clean TiN (100) facet, reaction H2 → H* + H* (with one H going to the surface's N), 1.16 nm² surface unit cell / rev-vdW-DF2//r²SCAN+rVV10 (remark: r2SCAN+rVV10 missed its lab check on barriers) / E_TS − E_IS, with the adsorbed state as initial state (IS): 0.89 eV / ΔE_TS (vs. separated reactants): 0.77 eV
bare Si(001)-2×1 surface, reaction SiF4(g) → SiF3* + F* (dissociative adsorption; the two halves go to the two atoms of one dimer) at whichever two nearby dimer atoms give the lowest path (bare Si and bare Si), surface cell area 2.36 nm² / RPBE//r²SCAN+rVV10 (remark: r2SCAN+rVV10 missed its lab check on barriers) / surface reaction barrier from the adsorbed reactant, E_act: 0.48 eV / relative energy of the transition state (zero = separated reactants): 0.57 eV / reverse activation barrier E_a(rev): 1.87 eV / overall energy barrier (largest rise from any state to a later one): 0.57 eV
methylated amorphous SiO2 (a model of SiOCH), with 2.8 Si-CH3 and 1.4 OH per nm², reaction phenol → OPh* + H* (by O-H scission, opening one of the surface's Si-O bonds), 1.45 nm² cell / optB88-vdW//r²SCAN+rVV10 (remark: r2SCAN+rVV10 missed its lab check on barriers; one patch of a glass that a learned potential made; the slab may have a lower form) / E_TS − E_IS, with the adsorbed state as initial state (IS): 1.27 eV / ΔE_TS (vs. separated reactants): 0.25 eV
a-Al2O3 (7.2 OH/nm²), reaction C6H5O* + H* → phenol at a full inhibitor layer of phenol (bound by phenol + OH* → C6H5O* + H2O; 3.6 per nm²), 1.11 nm² surface unit cell / ωB97M-V//r²SCAN+rVV10 (remark: r2SCAN+rVV10 missed its lab check on layers' densities and losses; one patch of a glass that a learned potential made; the slab has a lower form) / energy barrier: 0.58 eV / ΔE_rxn to the adsorbed products: 0.31 eV / reaction energy ΔE, products fully separated: 1.29 eV / E_des of the gaseous product: 0.98 eV